DFT results

dielectric-dependent range-separated hybrid r²SCAN predicts that Te monovacancy in a free-standing GaTe monolayer has a most stable charge state for E_F at midgap of 0.00 e, a largest stable q (signed) of 2 e and a minimum stable charge state of -2 e. PBE0-D3(BJ) predicts that gaseous LaCp2(NCO) has a min. d(La-C) (central atom–ligand) of 2.791 Å, a d_max(La-C), center to ligand of 2.799 Å, a R(La-N), central atom-ligand of 2.331 Å, an IAO charge on the central La of 1.25 e and a QTAIM atomic charge q(La) at the central atom of 1.99 e.